{"compound": "tetragonal Cu2HgSnTe4", "space_group": "I-42m", "system": "under biaxial strain of +0.75% in the (001) plane", "method": "GGA-PBEsol", "V/N [A^3/atom]": 30}
{"compound": "orthorhombic Cu9RhSn2", "space_group": "Immm", "method": "HSE", "V/N [A^3/atom]": 14}
{"compound": "tetragonal Ga2MgSrZn", "space_group": "I-4m2", "method": "MACE-MPA-0 (machine-learned potential)", "V/N [A^3/atom]": 23}
{"compound": "rhombohedral CoNiPt2Si2", "space_group": "R3m", "system": "under biaxial strain of +1.5% in the (0001) plane", "method": "SevenNet-0 (machine-learned potential)", "remark": "doubtful: it relaxed to a cell whose proportions differ from the given one's by over 8%", "V/N [A^3/atom]": 14}
{"compound": "tetragonal AgAl7La2", "space_group": "P4mm", "method": "r²SCAN", "V/N [A^3/atom]": 21}
{"compound": "VMo", "space_group": "Pm-3m", "method": "rSCAN", "V/N [A^3/atom]": 14}
{"compound": "trigonal Al2C4Mo3Nb3", "space_group": "P3m1", "method": "r²SCAN", "V/N [A^3/atom]": 13}
{"compound": "cubic CuMgScZn", "space_group": "F-43m", "method": "GGA-PBEsol", "V/N [A^3/atom]": 16}